r²SCAN gives GeMgO6Te (P312) a K_0 of 204 GPa. r²SCAN predicts that Al3Co (P63/mmc) has a K_0 of 140 GPa. r²SCAN+rVV10 predicts that Pb2Se5 (P21212) has a K_0 of 23 GPa. r²SCAN predicts that Mn3Ni2Cu (P-3m1) has a K_0 of 141 GPa. r²SCAN predicts that TlAlGeSiO6 (I41/a) has a K_0 of 51 GPa. r²SCAN gives CoNiP6 (C2/m) a K_0 of 142 GPa. r²SCAN+rVV10 gives KSbSn (R-3m) a K_0 of 26 GPa. r²SCAN predicts that AcCa4Ir (I4/m) has a K_0 of 22 GPa.